## GeNiO3 [#148], (0001) slab, 9.1 Å film
vdW-DF-cx results
net magnetic moment: 0.40 μB/atom

## Ag2CuAl4 [Imm2]
PBEsol results
lowest optical phonon at the zone centre (negative if imaginary): 55.99 cm⁻¹

## CGeSi6 [#160], (11-20) slab, 5.5 Å film
PET-OMat-S (machine-learned potential) results
surface energy: 1.10 J/m2

## Ba2MoO6Ti [#225], neutral missing Mo atom (V_{Mo}), 40-atom cell, from the pure elements
r2SCAN results
remark: doubtful
formation energy: 3.31 eV

## AlAs3Ga6P4 [#44], Ge dopant on a P site (Ge_{P}) (site 2 of 4), 1 in 8
r2SCAN results
theoretical widest gap near the Fermi level: 1.286 eV
theoretical gap between filled and empty levels: 0.000 eV

## NbNi2Pt6 [#12]
PBEsol results
formation energy: -0.34 eV/atom

## Ga5Ti2 [#127], (100) slab, 9.0 Å film
r²SCAN+SOC results
density of states within about 0.2 eV of the Fermi level: 0.744 states/eV per atom

## Nb2Ni3Si [P63/mmc], (10-10) surface, 4.2 Å film
HSE06 results
theoretical band gap: 0.00 eV